Calculated properties

1. HfTiNbCu (space group P4mm): SevenNet-l3i5 (machine-learned potential) (remark: doubtful: it relaxed to a cell whose proportions differ from the given one's by over 8%) heat of formation -0.07 eV atom⁻¹
2. K₂Ba₂BiSb (space group P4̄m2), under biaxial strain of -2.25% in the (100) plane, other dimensions fixed: DFT-r2SCAN lowest Γ-point phonon frequency excluding acoustic modes (imaginary reported as negative) 29.56 1/cm, average ε∞ 5.798, long-wavelength index of refraction (isotropic average) 2.408
3. PbSiO₄ (space group P222₁): DFT-HSE06 theoretical E_gap 3.04 eV
4. RbSr₃ZnPAs₂ (space group Pmm2): DFT-PBEsol volume per atom 34.5 Å3/atom